Simulation summary

RuGa3 (P4_2/mnm), (100)-oriented surface, top layer 2 Ga, then RuGa2 by r²SCAN -> work function 4.3 eV